Calculated properties

* Rb3NaBe2F8 (P-3m1), neutral F vacancy (5-fold site), 28-atom cell: HLE17 net spin moment of the cell 1.029 μB, largest spin moment on one atom 0.185 μB
* SrCaSi (F-43m), neutral Si vacancy, 24-atom cell: DFT (r2SCAN) (remark: doubtful) net spin moment of the cell 0.500 μB, largest spin moment on one atom 0.014 μB
* cubic strontium ruthenium aluminum oxide (Sr2RuAlO6) (Fm-3m, No. 225), neutral V_Al, supercell size: 40 atoms: DFT (r2SCAN) (remark: not the ground state; doubtful: the moment doesn't fit the electron count, so bands are partly filled on this k-mesh) net spin moment of the cell 3.366 μB, largest spin moment on one atom 1.717 μB
* orthorhombic zinc cadmium telluride (Zn2CdTe3) (Cmc21, No. 36), neutral H_i, supercell size: 36 atoms: DFT-LDA (remark: doubtful) net spin moment of the cell 0.500 μB, largest spin moment on one atom 0.172 μB
* trigonal In4Ga4S3Se5 (P3m1, No. 156), neutral V_Ga (next to 1 In and 3 S), supercell size: 48 atoms: r²SCAN+D3(BJ) (remark: doubtful: the moment doesn't fit the electron count, so bands are partly filled on this k-mesh) net spin moment of the cell 0.625 μB, largest spin moment on one atom 0.051 μB
* orthorhombic magnesium indium vanadium oxide (MgInVO4) (Imma, No. 74), Pb_In, 1 out of 4: hybrid DFT (HSE06) net spin moment of the cell 7 μB, largest spin moment on one atom 1.679 μB
* ZrNb2MoS8 (Imm2), neutral H interstitial, 24-atom cell: MS-B86bl (remark: doubtful: a missing or small moment may come from starting with too little spin, or none) net spin moment of the cell 0.180 μB, largest spin moment on one atom 0.038 μB
* γ-nickel orthosilicate, Sc_Ni, 1 out of 16: DFT (r2SCAN) net spin moment of the cell 29 μB, largest spin moment on one atom 1.672 μB
* Ga3Al5P5As3 (Cm), neutral P vacancy (site 1 of 5), 32-atom cell: PBEsol+D3(BJ) (remark: doubtful) net spin moment of the cell 0.038 μB, largest spin moment on one atom 0.005 μB
* trigonal magnesium cadmium zinc oxide (Mg3Cd2Zn3O8) (P3m1, No. 156), neutral V_Mg (site 1 of 3), supercell size: 48 atoms: DFT (PBEsol) net spin moment of the cell 1.993 μB, largest spin moment on one atom 0.275 μB
* monoclinic strontium orthosilicate, Cd_Si, 1 out of 4: r²SCAN+D3(BJ)-ATM net spin moment of the cell 2 μB, largest spin moment on one atom 0.613 μB
* tetragonal intermetallic Ti2WMn3 (P4/mmm, No. 123), Fe_Mn (8-fold site), 8.33% Fe substitution: MS0 net spin moment of the cell 0.000 μB, largest spin moment on one atom 0.001 μB
* delafossite ScCuO2 (R-3m, No. 166), Ag_Sc, 14.3% Ag substitution: DFT (r2SCAN) net spin moment of the cell 2 μB, largest spin moment on one atom 0.445 μB
* tetragonal zirconium germanate (ZrGeO4) (I41/a, No. 88), Re_Ge, 1 out of 8: DFT (PBEsol) net spin moment of the cell 1 μB
* cubic rubidium calcium hydride (RbCaH3) (Pm-3m, No. 221), Y_Ca, 7.14% Y substitution: DFT (r2SCAN) (remark: doubtful) net spin moment of the cell 0.250 μB, largest spin moment on one atom 0.046 μB
* δ′-SrSiO3 (P21/c), Ga substituting for Si (site 1 of 2), 1 in 8: r²SCAN+D4 net spin moment of the cell 1 μB, largest spin moment on one atom 0.572 μB